First-principles data

When a BaxPb1−xZrO3 (x = 0.5)/Ba0.5Sr0.5Hf0.75Sn0.25O3 heterostructure on a (001) Ba0.5Sr0.5Hf0.75Sn0.25O3 substrate is calculated with a dielectric-dependent hybrid with spin–orbit coupling, the VBO (Ba0.5Pb0.5ZrO3 − Ba0.5Sr0.5Hf0.75Sn0.25O3) is 1.004 eV, the calculated band gap of Ba0.5Pb0.5ZrO3 is 4.258 eV and the calculated band gap of Ba0.5Sr0.5Hf0.75Sn0.25O3 is 6.441 eV.
We ran r2SCAN+rVV10 on P-3m1 Ta2C(01-11) on Pnma YScO3(001) (remark: this method failed a lab check: work of separation) and found that its work of separation is 2.11 J m-2.
When CaO(100) covered by GeSe(100) is calculated with r2SCAN+rVV10, the work of separation is 0.55 J m-2, the shortest distance across the interface is 1.90 Å and the interface dipole potential step ΔV is 1.74 eV.
When P63/mmc InSe(0001) on P-3m1 MgBe2N2(0001) is calculated with r2SCAN+rVV10 with HSE06 band edges, the VBO (InSe − MgBe2N2) is -0.34 eV and the CBO (InSe − MgBe2N2) is -4.64 eV.
When NbAl3 on diamond(111) is calculated with r²SCAN, the γ_int is 3.35 J m-2.
When monolayer MoSSe (Se side down) on ZrN(100) is calculated with r2SCAN+rVV10 with HSE06 band edges (remark: this method failed a lab check: a barrier's change between two contacts, against spectra), the Φ_Bn is 0.32 eV and the Φ_Bp is 1.627 eV.
When the ZrO2–crystalline Mo3YC4 interface is calculated with r2SCAN with HSE06 band edges (remark: a learned potential made the glass; doubtful), the Φ_Bp is 4.132 eV.
When SrMg2Sb2(0001) on an As2Te3(001) substrate is calculated with r2SCAN+rVV10 with HSE06 band edges, the VBO (SrMg2Sb2 − As2Te3) is 0.33 eV and the CBO (SrMg2Sb2 − As2Te3) is 0.96 eV.